Calculated properties

Si(100)-2×1 fully covered by H–Si–Si–NH2 dimers with the same orientation along the row, reaction N-H* + Ru(dmbd)(CO)3 → N-Ru(CO)3(dmbd·H)* (Ru(dmbd)(CO)3 = tricarbonyl(2,3-dimethylbutadiene)ruthenium), 1.18 nm² cell, gas at 10 Pa
functional: transition-state theory on rev-vdW-DF2//r²SCAN+rVV10
remark: this method missed its lab check on sticking probabilities; a lower path may exist; with estimated vibrations
log10 k_fwd (k_fwd in s⁻¹, adsorbed reactant) at 250 °C: -2.9